First-principles data

[DFT (r2SCAN)] Sr3Al2VO9 [P-3m1, no. 164]: avg. Bader vol. (Sr) = 14.6 Å³, avg. Bader vol. (Al) = 3.1 Å³, avg. Bader vol. (V) = 6.1 Å³, avg. Bader vol. (O) = 12.0 Å³
[r2SCAN+rVV10 shifted to the HSE06 gap] Cs2Pm2PuS6 [C2/m, no. 12]: long-wavelength index of refraction = 2.13, optical permittivity ε_opt = 4.56, real refractive index (589 nm) = 2.27, birefringence in the long-wavelength limit = 0.184, 589 nm birefringence = 0.276, photon energy hν at the 1 per micron onset of direct absorption = 2.52 eV
[r2SCAN+rVV10] Ta2Se3S [P-6m2, no. 187]: stiffness matrix element C11 = 176 GPa, stiffness matrix element C12 = 53.4 GPa, stiffness matrix element C13 = 8.5 GPa, stiffness matrix element C33 = 51.3 GPa, stiffness matrix element C44 = 10.0 GPa
[r2SCAN+U] Sr3Ca5Mn3Fe5O24 [P1, no. 1] (remark: metallic, and in good metals electrons carry most of the heat): B/G ratio = 1.99, longitudinal sound velocity = 7.60 km s⁻¹, shear-wave speed c_s = 4.17 km s⁻¹, mean acoustic wave velocity = 4.65 km s⁻¹, Debye temperature = 625 K, minimum phonon thermal conductivity = 1.8 W/(m·K)
[DFT (r2SCAN)] Y5SnGe2 [I4/mcm, no. 140]: product of resistivity and electron mean free path along the least favourable axis = 47.4 ×10⁻¹⁶ Ω m², transport spin polarization = 27 %
[DFT (r2SCAN)] Sr4Pd5P5 [Cmcm, no. 63] (remark: metallic, and in good metals electrons carry most of the heat): κ_e at 300 K (Wiedemann–Franz, PBEsol) = 18 W/(m·K), B/G ratio = 2.12, longitudinal sound velocity = 4.94 km s⁻¹, shear-wave speed c_s = 2.66 km s⁻¹, mean acoustic wave velocity = 2.97 km s⁻¹, Debye temperature = 324 K, minimum phonon thermal conductivity = 0.77 W/(m·K)
[r2SCAN+rVV10] Ag6Br5Cl [P3m1, no. 156]: in-plane (ab) hole effective mass = 2.3 m0
[DFT (r2SCAN)] ErNiAl2 [Cmcm, no. 63]: shear elastic modulus = 66.1 GPa, Young's modulus E = 163 GPa, Poisson's ratio (μ) = 0.23, crystal density = 6.75 g/cm3, bulk modulus (K) = 101 GPa, universal anisotropy factor A_U = 0.53
[DFT (r2SCAN)] Mg2Zn5Ga3 [Ibam]: real part of the dielectric function at 633 nm = -12, ε_2 at 633 nm = 35
[r2SCAN+rVV10] BaAuScSe3 [P21/m]: B/G ratio = 2.15, longitudinal sound velocity = 3.54 km s⁻¹, shear-wave speed c_s = 1.90 km s⁻¹, mean acoustic wave velocity = 2.12 km s⁻¹, Debye temperature = 215 K, minimum phonon thermal conductivity = 0.47 W/(m·K)
[hybrid DFT (HSE06)] Pb3TiO5 [P2_1, no. 4]: theoretical smallest valence-to-conduction band separation at the same k-point = 3.81 eV, theoretical E_g (with SOC) = 3.39 eV, theoretical minimum direct band gap with spin-orbit coupling = 3.61 eV
[hybrid DFT (HSE06)] Na6VF12 [P-1]: max abs(m) in F atomic spheres = 0.48 μ_B
[DFT (r2SCAN)] Mg2Mn3CrS8 [C2/m]: enthalpy of formation = -1.11 eV/atom
[r2SCAN+rVV10 shifted to the HSE06 gap] VF5 [P2_12_12_1, no. 19]: n_a(589 nm) = 1.81, refractive index n_b at 589 nm = 1.87, refractive index along the c axis at 589 nm = 1.76
[DFT (r2SCAN)] NbNi4Ag [F-43m, no. 216]: bare intraband plasma frequency ħω_p = 2.34 eV, lowest plasmon excitation energy = 9.08 eV, quasi-static Q_LSPR (−ε_1/ε_2) at 633 nm = 0.22, α_s (opaque sample) = 36 %, light transmittance τ_v of a 10 nm layer = 19 %, average interband dielectric loss factor ε″ over the 800–2500 nm band = 69
[DFT (r2SCAN)] AgRhAsO6 [P-31c]: electric field gradient (EFG) V_zz at silver nuclei = 0.42 ×10²¹ V/m², electric field gradient asymmetry η at the silver nucleus = 0.00, electric field gradient (EFG) V_zz at rhodium nuclei = -6.84 ×10²¹ V/m², electric field gradient asymmetry η at the rhodium nucleus = 0.00, electric field gradient (EFG) V_zz at arsenic nuclei = 2.61 ×10²¹ V/m², electric field gradient asymmetry η at the arsenic nucleus = 0.00
[DFT (r2SCAN)] YHfPd2 [R-3m]: lightness in the CIE L*a*b* color space = 75, CIE 1976 a* coordinate = 5, yellowness (b*) = 8, CIELAB chroma C* = 10
[DFT (r2SCAN)] Cs2CeNp3O12 [R-3m, no. 166]: volume magnetization μ_0M = 0.034 T
[DFT (r2SCAN)] Ce3Nd4SmN8 [R-3m, no. 166]: product of resistivity and electron mean free path along the least favourable axis = 39.7 ×10⁻¹⁶ Ω m²
[DFT (r2SCAN)] MgRhGe [Pnma]: stiffness matrix element C11 = 180 GPa, stiffness matrix element C12 = 62.8 GPa, stiffness matrix element C13 = 87.9 GPa, stiffness matrix element C22 = 208 GPa, stiffness matrix element C23 = 119 GPa, stiffness matrix element C33 = 214 GPa
[hybrid DFT (HSE06)] CsCaErBr6 [P312, no. 149] (remark: 4f levels left out): theoretical bandgap = 6.04 eV
[hybrid DFT (HSE06)] Rb2HgSe2 [Ibam, no. 72]: theoretical smallest valence-to-conduction band separation at the same k-point = 2.23 eV, theoretical E_g (with SOC) = 2.11 eV, theoretical minimum direct band gap with spin-orbit coupling = 2.11 eV
[DFT (r2SCAN)] Zr4NbAl3 [P4/mmm, no. 123]: real part of the dielectric function at 633 nm = 2.7, ε_2 at 633 nm = 29
[DFT (r2SCAN)] Ni2PtAl [I-4m2, no. 119]: lightness in the CIE L*a*b* color space = 84, CIE 1976 a* coordinate = 0.00, yellowness (b*) = 4, CIELAB chroma C* = 4
[r2SCAN+rVV10] RbNaTeBr6 [P312, no. 149]: effective mass of conduction electrons within the a–b plane = 2.1 m0, c-axis electron effective mass = 1.1 m0
[DFT (r2SCAN)] Ni3Pd2Pt [P-1, no. 2]: density of states at the Fermi level with spin-orbit coupling = 0.95 per eV per atom
[DFT (r2SCAN)] TiCuAu2 [Pmmm]: enthalpy of formation = -0.29 eV/atom
[r2SCAN+rVV10] RbBaCrS4 [P2_1/m, no. 11]: plasma frequency ω_p = 0.63 eV, RMS Fermi velocity = 1.13 ×10⁵ m/s, ρ_0 × λ = 149 ×10⁻¹⁶ Ω m², minimum plasma frequency = 0.44 eV, maximum plasma frequency = 0.81 eV, resistivity–mean free path product along the best axis = 96.2 ×10⁻¹⁶ Ω m²
[DFT (r2SCAN)] CaAuSb [P63mc], 121Sb Mössbauer spectrum: isomeric shift of Sb referred to InSb = 1.26 mm/s, Sb Mössbauer quadrupole coupling constant e²qQ = 5.66 mm/s, electric field gradient (EFG) V_zz at antimony nuclei = -12.9 ×10²¹ V/m², electric field gradient asymmetry η at the antimony nucleus = 0.00
[DFT (r2SCAN)] CaPt4Zn8 [I4/mmm, no. 139]: real part of the dielectric function at 633 nm = -12, ε_2 at 633 nm = 7.9
[r2SCAN+rVV10] C4H4N4O2Zn [P21/c]: ⟨q_Bader⟩(Zn) = 1.33 e, ⟨q_Bader⟩(C) = 0.70 e, ⟨q_Bader⟩(O) = -1.26 e, ⟨q_Bader⟩(N) = -0.47 e, ⟨q_Bader⟩(H) = 0.08 e
[DFT (r2SCAN)] Ca2V2O7 [C2/m, no. 12]: electron occupation of the 3d subshell per vanadium atom = 2.9, V 3d-band center vs. VBM (occupied states) = -2.85 eV, electron occupation of the 2p subshell per oxygen atom = 4.9, O 2p-band center vs. VBM (occupied states) = -1.74 eV